First-principles data

PBEsol on HSE06 geometries predicts that the Mn_{Ga}-Cd_{Ga} complex in hexagonal gallium nitride (charge +1, spin 1, about Cs symmetry, nucleus: Ga with 4 N at 1.93 to 2.04 Å, 3.18 Å from the atom with the most spin) (remark: the isotropic part lacks core polarization) has an A_iso(⁶⁹Ga) of 24.5 MHz and a Ga-69 dipolar hyperfine constant A_dip (A∥ = A_iso + 2A_dip) of 1.82 MHz. r²SCAN+rVV10 predicts that a Cl atom (in Cl4Si2; bonded to Si, and to La of the surface; one of 2 alike) of reacted Si2Cl6 (split into Cl4Si2 (on La and O) and 2 × Cl (on La)) on La2O3(0001) (hexagonal phase, clean surface) (adsorbed at a surface density of 0.83 × 10¹⁴ per cm²) (remark: other products may be lower) has a d_Cl-Si of 2.09 Å, a Cl–La bond length to the surface of 3.18 Å and a Δz above the uppermost heavy atom of the adsorbate-free surface of 2.7 Å. DFT-r2SCAN gives P on Ga's site in Ga7AlAs8 (space group F-43m) (an ordered alloy, on the 4a site with 4 As neighbours at a mean 2.46 Å) a nearest-neighbour P–As distance, charge state 0 of 2.45 Å and a phosphorus displacement from the lattice site in the 0 charge state of 0.18 Å. PBEsol on r²SCAN geometries gives Pd migration by the interstitial mechanism in IrSi (space group Pnma) (axes b < a < c) (remark: not checked against measurements) a diffusion barrier along [010] of 1.32 eV, an activation energy for migration in three dimensions of 2.20 eV, a formation energy of the highest transition state for Pd migration, referenced to bulk Pd of 3.12 eV, an energy of the true interstitial relative to the lowest-energy configuration, in which it occupies a host site of 0.43 eV and a direct interstitial hopping barrier (no intermediate substitutional configuration) of 1.36 eV.